Computed values

formula, system, functional, remark, reaction energy of the ligand's uptake [eV]
clean monoclinic HfO₂(1̄11) surface, "reaction Hf* + Hacnac(g) → Hf(acnac)* + H* (on O) (acnac = 4-iminopent-2-en-2-olate) at a top Hf atom (originally bonded to 6 O), 1.31 nm² cell", RPBE//r2SCAN+rVV10, not checked against measurements, -0.53
α-phase AlF₃(112̄0), "reaction AlCl* + F* + HCl(g) → AlCl2* + HF(g) at a top Al atom (originally bonded to 5 F), 1.39 nm² cell", HSE06-D3(BJ)//r2SCAN+rVV10, not checked against measurements; a state may be metastable, 0.71